Calculated properties

According to r2SCAN+rVV10, NiAs-type RhBi (P63/mmc) (remark: with most of the surface rearranged) has a crystal elongation from the Wulff construction of 1.21, a Wulff shape flatness of 1, a Wulff area fraction of the main facet family of 76 %, an area-weighted mean surface energy from the Wulff construction of 1.06 J/m2, an energy of formation for a particle 5 nanometres in size of -0.023 eV/atom and a Wulff shape sphericity Ψ of 0.93.
Experimentally, AgAlP2Se6 (monoclinic) has a band gap of 2.42 eV. According to r2SCAN+rVV10, AgAlP2Se6 (P312, #149) has a calculated bandgap energy of 1.41 eV.
At the hybrid DFT (HSE06) level, Ba2RuO3 (Immm, #71) shows a calculated smallest direct gap of 1.69 eV.
According to DFT (r2SCAN), Ag3NSeO3 (R3c, #161) has an atomic volume of 14.9 Å³ per atom.
At the DFT (r2SCAN) level, V_In[0] in L21 Au2ZrIn shows a M_tot(with vacancy) − M_tot(pristine) of 0.00 Bohr magnetons.
At the DFT (r2SCAN) level, the (210) surface of B20 RuGe (P213) shows a γ_surf of 1.80 J/m2.
According to DFT (r2SCAN), a (211) slab of CuRhSnS4 (P4122, #91) has a γ_surf of 0.73 J/m2.
According to hybrid DFT (HSE06), Ca7Mo4O19 (C2/m, #12) has a calculated smallest direct gap of 3.38 eV and a calculated band gap with SOC of 3.32 eV.
At the DFT (r2SCAN) level, a (301) slab of TiAu4 (I4/m, #87) shows a work function φ of 4.48 eV.
At the DFT (r2SCAN) level, Co4AlSi3 (R3, #146) shows an atomic volume of 10.9 Å³ per atom.
According to DFT (r2SCAN), Zr3SnN (Pm-3m, #221) (remark: the magnetic order is undecided) has a magnetization M of 0.38 Bohr magnetons per atom.
At the DFT (r2SCAN) level, orthorhombic perovskite DyCoO3 (remark: 4f moments left out) shows a magnetization M of 0.00 Bohr magnetons per atom.
At the DFT (r2SCAN) level, the (110) surface of MgTe (F-43m) shows a r2SCAN-calculated energy of nondissociative adsorption of CH4 of -0.15 eV.
According to DFT (r2SCAN), the (001) surface of Ta3Al (Cmcm) has a work function φ of 4.89 eV.
According to DFT (r2SCAN), Y5S7 (C2/m) has a crystal elongation from the Wulff construction of 1.02, a Wulff shape flatness of 1.076, a Wulff area fraction of the main facet family of 55 %, an area-weighted mean surface energy from the Wulff construction of 0.69 J/m2, an energy of formation for a particle 5 nanometres in size of -2.259 eV/atom and a Wulff shape sphericity Ψ of 0.86.
According to DFT (r2SCAN), Ag2CdSnSe3S (P1, #1) has a mass density of 5.48 g/cm^3, a decomposition energy (negative if stable) of -4 meV per atom and a cohesion energy of 3.00 eV/atom.
According to DFT (r2SCAN), a (10-10) slab of LaI (P63/mmc, #194) has an energy of hydrogen adsorption with the regularized-restored SCAN (r²SCAN) functional of -0.73 eV, an energy of sulfur adsorption with the regularized-restored SCAN (r²SCAN) functional of -2.85 eV and a hydrogen adsorption energy minus sulfur adsorption energy with the r2SCAN meta-GGA functional of 2.12 eV.
According to a search for surface states (r2SCAN), Ba2ZnAs2 (Ibam) has a calculated energy depth to which empty surface states extend into the bandgap of 0.00 eV, a calculated energy by which filled surface states extend into the bandgap of 0.06 eV and a calculated portion of the bandgap spanned by surface states of 0.06 eV.
When Cs2Ga3(As3O10)(AsO4)2 (monoclinic) is measured, the density is 4.384 g/cm³ (single crystal, calculated from X-ray cell). At the r2SCAN+rVV10 level, Cs2Ga3(As3O10)(AsO4)2 (C2/c) shows a mass density of 4.48 g/cm^3, a decomposition energy (negative if stable) of -7 meV per atom and a cohesion energy of 4.48 eV/atom.
According to DFT (r2SCAN), a (10-11) slab of GaTi3N2 (P63/mmc, #194) has a γ_surf of 1.89 J/m2.
At the r2SCAN+rVV10 level, Hf2ZrN4 (Cmcm, #63) shows a magnetization M of 0.00 Bohr magnetons per atom.
According to DFT (r2SCAN), D019 Fe3Ge (P63/mmc, #194) has an area-weighted mean surface energy from the Wulff construction of 1.62 J/m2, a Wulff area fraction of the main facet family of 46 %, a Wulff shape flatness of 1, a crystal elongation from the Wulff construction of 1.17, a Wulff shape sphericity Ψ of 0.93 and an energy of formation for a particle 5 nanometres in size of 0.120 eV/atom.
According to r2SCANh, Hg2ZnSe3 (Cc, #9) has a calculated smallest direct gap of 0.54 eV, a mass density of 7.26 g/cm^3 and a decomposition energy (negative if stable) of 8 meV per atom.
According to DFT (r2SCAN), Sr3CuZn3 (C2/m, #12) has a ΔHf of -0.17 eV/atom.